Calculated properties

With transition-state theory on RPBE//r²SCAN+rVV10, we obtain for the etch step (*O)2Si(OH)2 + H2O(g) → (*O)Si(OH)3 + *OH (H2O breaking the Si-O back bond, with a neighbouring group of the surface as the proton's relay) on α-quartz SiO2(0001) slab at a geminal hydroxyl coverage of 9.7 OH/nm² (cell area 1.44 nm²) (remark: r2SCAN+rVV10 missed its lab check on barriers; a higher saddle may lie on the way) a log10 of the forward rate per vacant site (s⁻¹) from the gas at a reactant partial pressure of 1 Torr and 25 °C of -33.5, a log10 of the forward rate per vacant site (s⁻¹) from the gas at a reactant partial pressure of 1 Torr and 250 °C of -18.6, a log10 of the forward rate per vacant site (s⁻¹) from the gas at a reactant partial pressure of 1 Torr and 600 °C of -10.6, a base-10 logarithm of the first-order rate constant in s⁻¹ for reaction of the adsorbed reactant at 25 °C of -26.3 and a base-10 logarithm of the first-order rate constant in s⁻¹ for reaction of the adsorbed reactant at 250 °C of -10.1.
Calculations on an O atom (neighbours Ga at 1.81 Å (which has 4 O), Ga at 1.94 Å (5 O), In at 2.07 Å (5 O)) in am-InGaZnO4 (defect-free, melt-quenched sample 6, broadened by 1 eV, energy scale aligned to the experimental peak of ZnO) with r²SCAN with half a core hole (remark: such values missed their lab check; a learned potential made the glass) yield an oxygen K-edge XAS onset (0.25 Mb cross-section threshold) of 532.04 eV, an O K-edge XAS centroid (528–548 eV) of 539.38 eV, a position of the 1st of 4 absorption peaks at the O K edge of 534.3 eV, an O K-edge XAS peak position (peak 2 of 4) of 536.5 eV, an energy of the 3rd of 4 absorption maxima at the oxygen K edge of 540.5 eV and an E_peak (O K-edge XAS, peak 4 of 4) of 543.3 eV.
With harmonic transition-state theory on RPBE//rev-vdW-DF2, we obtain for the reaction MoCp(CO)2(NO)* → MoCp(CO)(NO)* + CO* on Mo(110) precovered with 1.1 (Cp) per nm² (1.75 nm² cell) (remark: the barrier may be too high, as the path starts above the reactants' lowest state; may be too fast, as any rise to the separated fragments isn't counted) a log10 γ (reaction probability per gas-phase collision with the surface, no blocking by the layer, 300 °C) of 0.0.
Calculations on the reaction Ru(CH3C(CH)CHC(CH2)CH3)(dmpd)* → Ru(dmpd)* + CH3C(CH)CHC(CH2)CH3* on Ru(0001) (dmpd: 2,4-dimethylpentadienyl) with rev-vdW-DF2 (remark: this method puts whole depositions too far uphill) yield a reaction energy for separately adsorbed reactants and products of -0.43 eV.
Calculations on structurally amorphous Ir35Al65 (quenched from the melt) with PBEsol (remark: a learned potential made the glass) yield a shortest Ir–Ir nearest-neighbor distance of 2.70 angstrom, a min. Ir-to-Al NN distance of 2.34 angstrom and a shortest Al–Al nearest-neighbor distance of 2.51 angstrom.
With HISS, we obtain for interstitial Ti in monoclinic HfO2 (P21/c) (net spin 1 μB at charge -1 and 0 μB at charge -2) (remark: such values missed their lab check) a vertical excitation energy from the defect level to the CBM, initial charge state -2 of 1.00 eV.